Computed values

crystal & symmetry & case & theory & remark & magnetization M [μB per atom] \\
\hline
L12-ordered CoPt₃ & - & (111) face, 11.1 Å film & SCAN+rVV10 & - & 0.70 \\
INpO & P4/nmm, #129 & 2D sheet, 3 layers & r²SCAN+D3(BJ) & - & 1.33 \\
Cd₃Gd & P6₃/mmc, #194 & (0001) face, 4.9 Å film & GGA-PBEsol & - & 1.95 \\
RuCo4Ni & Amm2 & (010) surface, 3.8 Å film & GGA-PBEsol & - & 1.40 \\
CoSb2O6 & P-31m & (10-10) surface, 9.0 Å film & GGA-PBEsol & not the ground state & 0.34 \\
Ni7Al & I4/mmm & (100) surface, 8.7 Å film & GGA-PBEsol & - & 0.39 \\
S₂Se₂VZr & P2/m, #10 & 2D sheet, 2 layers & rev-vdW-DF2 & - & 0.18 \\
ScFeC2 & P4/nmm & (100) surface, 6.6 Å film & HSE06 hybrid DFT & - & 0.62 \\
Co₂NiRhRu₂ & Pmm2, #25 & - & optPBE-vdW & - & 0.58 \\
V2FePt3 & - & (010) film, about 11 Å thick ({110} on the underlying tetragonal axes), with Co for the outermost Pt & GGA-PBEsol & doubtful & 0.14 \\
CaFe₃O₄ & Pm3̄m, #221 & - & GGA-PBEsol & - & 1.50 \\
Mn₂O₈SnSr₂ & C2/m, #12 & (110) face, 10.4 Å film & HSE06 hybrid DFT & - & 0.46 \\